Computed values

[HSE06-D3(BJ)//r2SCAN+rVV10] methylated amorphous SiO2 with 2.8 Si-CH3/nm² and 1.4 OH/nm² (model of SiOCH), reaction O-H* + SiMe2(nBu)(NMe2) → O-SiMe2(nBu)* + HNMe2 (SiMe2(nBu)(NMe2) = butyl(dimethylamino)dimethylsilane), 1.45 nm² supercell (remark: r2SCAN+rVV10 missed its lab check on barriers; one patch of a glass that a learned potential made; the slab may have a lower form): ETS − EIS, with the adsorbed state as initial state (IS) = 0.61 eV, apparent activation energy relative to the separated reactants = -0.53 eV